Computed values

Q: What does PBE give for rutile FeF2 (P42/mnm) (+2% biaxial strain in the (001) plane) (remark: doubtful: it relaxed to a cell whose proportions differ from the given one's by over 8%)?
A: The calculated smallest valence-to-conduction band gap at the same k-point is 0.286 eV.